{"formula": "Ca-doped layered hexagonal ZnO (8.33% of cation sites, layers held flat)", "case": "wz (0001) in-plane lattice, ε∥ = -2%, 1 SQS, Zn44Ca4O48", "xc": "HSE06 on r2SCAN+rVV10 geometries", "remark": "not checked against measurements", "highest filled level relative to the wurtzite film's (aligned at the anions) [eV]": 0.07, "lowest empty level relative to the wurtzite film's (aligned at the anions) [eV]": 0.06}
{"formula": "4H-carborundum", "case": "vacancy–Ge defect pair (V_C–Ge_Si), hexagonal Si site plus cubic (k) C site, M(q = -1) = 1 μ_B, M(q = -2) = 0 μ_B", "xc": "DFT (r2SCAN)", "remark": "such barriers missed their lab check, and real ones can be far lower", "classical capture barrier from the configuration-coordinate curves (electron capture at charge -1) [eV]": 0.07, "Marcus capture barrier (electron capture at charge -1) [eV]": 0.06, "Marcus capture barrier (hole capture at charge -2) [eV]": 1.24}
{"formula": "AlAs (space group F-43m) doped with 6.8×10²⁰ cm⁻³ Te occupying 3.12% of the As sublattice", "case": "periodic dopants in the neutral charge state, lattice vectors of the r2SCAN-relaxed undoped host, spin-orbit effects omitted", "xc": "TASK on r2SCAN geometries", "remark": "not checked against measurements", "shift on doping of the lowest level into which the conduction band edge splits [eV]": -0.225, "spectral weight of the lowest level into which the conduction band edge splits [%]": 33, "shift on doping of the second-lowest level into which the conduction band edge splits [eV]": -0.027, "spectral weight of the second-lowest level into which the conduction band edge splits [%]": 67}
{"formula": "amorphous Ga-Zn oxide (Ga:Zn = 2:1)", "case": "Ga atom (bonded to 4 O; 3.17 Å from the defect) at an O vacancy holding one H (charge +1; as H on metal; the missing O was bonded to 2 Ga and 1 Zn; nearest metals Ga at 1.7 Å, Zn at 3.0 Å, Ga at 3.0 Å, Ga at 3.2 Å and Ga at 3.5 Å)", "xc": "LAK on r2SCAN geometries", "remark": "such values missed their lab check; a learned potential made the glass; includes a lasting rearrangement of the glass", "quadrupole coupling C_Q of ⁷¹Ga [MHz]": 19.9}
{"formula": "ferroelectric o-phase (Pca21) ZrO2 (111) layer between two grounded Ru (0001) contacts", "case": "6 cation planes thick, hcp Ru strained to fit the film, abrupt single-domain model, polarization counted from cubic fluorite, with 1/2 H added for each outermost cation at its top interface, polarized away from the top interface", "xc": "RPBE on r2SCAN+rVV10 geometries", "remark": "not checked against measurements", "out-of-plane electric field in the film (negative if it opposes the polarization) [MV/cm]": 0.9}
{"formula": "surface reaction CH2C_ads → CHC_ads + H_ads on single-crystal Rh(100)", "xc": "rev-vdW-DF2", "C-H distance in the transition state (breaking bond) [Å]": 1.50, "magnitude of the transition state's imaginary frequency (rigid slab) [cm-1]": 829, "net Bader charge on the adsorbate in the transition state [e]": -0.43, "zero-point correction to the forward barrier [eV]": -0.15}
{"formula": "homogeneous gas reaction in which ZrCl4 and Ga(CH3)3 swap ligands to yield Zr(CH3)Cl3 and Ga(CH3)2Cl", "xc": "r2SCAN-D4//ωB97X-D3(BJ)", "remark": "not checked against measurements", "reaction enthalpy at 298 K [kJ/mol]": 35.2}
{"formula": "interstitial hydrogen in amorphous indium hafnium zinc oxide (In:Hf:Zn = 3:1:2)", "case": "OH species in charge state +1, O–Zn bond length 2.03 Å, O–In bond length 2.13 Å, nonbonded H···O 1.67 Å to the next O", "xc": "DFT (r2SCAN)", "remark": "a learned potential made the glass; this method's wavenumbers just missed their lab check", "harmonic O-H stretch wavenumber [cm-1]": 3176, "O-H bond length [Å]": 0.990, "Bader charge of H [e]": 0.60}
{"formula": "gaseous SbCl3(thf)⁺", "case": "doublet, cation of: trichloro(tetrahydrofuran)antimony", "xc": "ωB97X-D3(BJ)", "highest Hirshfeld spin population on one Cl atom": 0.30, "Hirshfeld spin population on the tetrahydrofuran ligand": 0.15}
{"formula": "GeO2/Ge(001) interface", "case": "O atom (bonded to 2 Ge at 1.73 to 1.75 Å with an angle of 129°; 2.7 Å from the defect's centre; 4.0 Å into the amorphous GeO2 from the interface) at an O vacancy (charge 0; 1.5 Å into the amorphous GeO2 from the interface) in a stack", "xc": "HSE06 ΔSCF", "remark": "atoms' shifts narrowly missed their lab check; one small model of the interface", "core-level O 1s binding-energy shift (relative to the mean line inside the amorphous GeO2 without the defect) [eV]": -0.53}
{"formula": "La–Sc co-doped polar o-phase ZrO2 (Pca2_1) with La on 3.12% and Sc on 3.12% of cation sites, compensated by vacancies on 1.56% of O sites", "case": "fully relaxed, one Zr30LaScO63 SQS, uniform shift-across (SA) switching path through Pbcm, O passing through the cation planes", "xc": "DFT (PBEsol)", "remark": "not checked against measurements", "switching barrier [meV per formula unit]": 128.5, "energy of the reversed state relative to the start, with the dopants left in place [meV per formula unit]": -1.9, "spontaneous polarization (half the charge switched along c) [μC/cm²]": 65.4}
{"formula": "substitutional Mg on the Al site at the Σ3 (112)[1-10] symmetric tilt grain boundary of CsCl-type IrAl", "case": "0.88 nm² per solute atom", "xc": "DFT (PBEsol)", "remark": "not checked against measurements", "segregation energy from a substitutional site in bulk IrAl (negative if bound) (most stable site) [eV]": 0.08}